DFT results

According to r2SCAN, a neutral Ta vacancy (14-fold site) in Ta4Nb3W (space group P4/mmm) (32-atom cell, from the pure elements) has a defect formation energy of 4.0 eV.
At the PBEsol level, a neutral Sb vacancy (8-fold site) in La4 O4 Sb3 (space group #5) (33-atom cell, from the pure elements) shows a defect formation energy of 0.6 eV.
At the r2SCAN level, a neutral In vacancy (site 1 of 5) in As3 Ga1 In5 Sb3 (space group #8) (36-atom cell, from the pure elements) (remark: doubtful) shows a defect formation energy of 2.6 eV.
At the LDA level, a neutral H interstitial in SrPb2SnTe4 (space group P4/mmm) (32-atom cell, from the pure elements) (remark: doubtful: it includes the strain energy of another functional's geometry) shows a defect formation energy of 0.7 eV.
At the r2SCAN+SOC level, neutral B in an interstitial position in As3 Ge2 Se1 Y6 (space group #2) (36-atom cell, from the pure elements) (remark: doubtful: it includes the strain energy of another functional's geometry) shows a defect formation energy of 0.4 eV.
At the SCAN level, a neutral Se vacancy (site 1 of 3) in Ge4 Se3 Te1 (space group #6) (32-atom cell, from the pure elements) (remark: doubtful: it includes the strain energy of another functional's geometry) shows a defect formation energy of 2.3 eV.
According to PET-OMAD-S (machine-learned potential), a neutral Pd vacancy (next to 6 Ba and 1 Rh) in Ba6RhPd2Au (space group R3) (30-atom cell, from the pure elements) has a defect formation energy of 0.6 eV.
At the PBEsol level, a neutral Hf vacancy (site 2 of 4) in Hf4ZrS9Se (space group P3m1) (60-atom cell, from the pure elements) (remark: doubtful: it includes the strain energy of another functional's geometry) shows a defect formation energy of 6.3 eV.
According to PBEsol, a neutral Li vacancy (9-fold site) in hexagonal Li3Sb (space group #194) (under +2.4% of biaxial strain in the (0001) plane, 24-atom cell, Sb-rich) has a defect formation energy of 0.9 eV.
At the SevenNet-l3i5+D3(BJ) (machine-learned potential) level, a neutral P-on-In antisite (site 2 of 3) in In7GaP8 (space group Fmm2) (32-atom cell, from the pure elements) shows a defect formation energy of 1.4 eV.
At the PBEsol level, a neutral V-on-Hf antisite in HfV2Ga4 (space group I4/mmm) (28-atom cell, from the pure elements) shows a defect formation energy of 1.5 eV.
At the MACE-MPA-0 (machine-learned potential) level, a neutral I vacancy (site 2 of 2) in Au1 Cs1 I4 O12 (space group #5) (36-atom cell, from the pure elements) shows a defect formation energy of 2.5 eV.
At the r2SCAN level, a neutral native Se interstitial in Ac1 Bi1 K2 Se4 (space group #10) (32-atom cell, from the pure elements) shows a defect formation energy of 0.6 eV.
At the HSE06 level, a neutral N vacancy in Ga3NAs2 (space group C2221) (24-atom cell, from the pure elements) (remark: doubtful: it includes the strain energy of another functional's geometry) shows a defect formation energy of 2.2 eV.
At the MS-B86bl level, neutral H in an interstitial position in Ba1 In8 Mg4 (space group #12) (26-atom cell, from the pure elements) (remark: doubtful: it includes the strain energy of another functional's geometry) shows a defect formation energy of 0.4 eV.
According to HSE06, neutral O in an interstitial position in Al4 As1 Ga4 N7 (space group #8) (32-atom cell, from the pure elements) (remark: doubtful: it includes the strain energy of another functional's geometry) has a defect formation energy of -0.7 eV.